RPBE run on a single Ir adatom on Cu(100) under 3% of biaxial compression (remark: the same calculation in r2SCAN+rVV10 missed its lab check on metal adatoms) finished: adsorption energy relative to the free atom (negative = bound) = -4.282 eV